Simulation summary

PtNiSi2 (space group Pmn21), (100) surface, 5.3 Å film; CHGNet 0.3.0 (machine-learned potential); surface energy σ 0.95 J m⁻²
β-Ge3N4(0001), 6.2 Å thick film; PET-OMAD-S+D3(BJ) (machine-learned potential); surface energy σ 2.34 J m⁻²
Ni2CuZn (space group Fm-3m), (110) surface, 8.1 Å film; PBE; surface energy σ 1.60 J m⁻²
orthorhombic Ge1 O4 Si1(010) (space group Pmn2_1), 8.7 Å thick film; PET-OMat-S (machine-learned potential); surface energy σ 0.68 J m⁻²
orthorhombic Si1 Ti1(010) (space group Cmmm), 8.4 Å thick film; WC (remark: doubtful: it includes the strain energy of another functional's geometry); surface energy σ 1.36 J m⁻²
cubic Mn(001) (space group Fm-3m), 10.5 Å thick film; PBE (remark: doubtful); surface energy σ 3.45 J m⁻²
η-AuSn4(001) (space group Ccce), 6.5 Å thick film; MACE-MPA-0 (machine-learned potential); surface energy σ 0.37 J m⁻²
orthorhombic Mo1 Si6 W2(001) (space group C222), 19.9 Å thick film; PBE; surface energy σ 1.96 J m⁻²
SnSiO4 (space group Pmn21), (100) surface, 4.4 Å film; SevenNet-l3i5 (machine-learned potential); surface energy σ 1.31 J m⁻²
orthorhombic Hg1 Se4 Te1 Zn4(100) (space group Imm2), 4.2 Å thick film; SevenNet-l3i5 (machine-learned potential); surface energy σ 0.20 J m⁻²
orthorhombic C3 Mo1 Si2(010) (space group Imm2), 19.3 Å thick film; PBE; surface energy σ 1.49 J m⁻²
dhcp Co(0001), 14.1 Å thick film; PBEsol (remark: doubtful: it includes the strain energy of another functional's geometry); surface energy σ 2.46 J m⁻² [experimental value: Co (phase not stated): mean surface energy 2.282 J/m² (high temperature, printed temperature unit doubtful)]
CuPt-type Ga2AsSb(11-20), 8.5 Å thick film; PET-OMAD-S (machine-learned potential); surface energy σ 0.52 J m⁻²
tetragonal Ni1 Ru1(110) (space group P4/mmm), 10.9 Å thick film; SevenNet-l3i5 (machine-learned potential); surface energy σ 2.26 J m⁻²
rhombohedral Co1 Cu1 Si4(11-20) (space group R-3m), 5.8 Å thick film; PBE (remark: doubtful: it includes the strain energy of another functional's geometry); surface energy σ 1.18 J m⁻²
rock-salt KI(001), 7.0 Å thick film; SCAN (remark: doubtful: it includes the strain energy of another functional's geometry); surface energy σ 0.11 J m⁻² [experimental value: surface energy 0.139 J/m² ((001) face, extrapolated to 0 K, cleavage or contact angle)]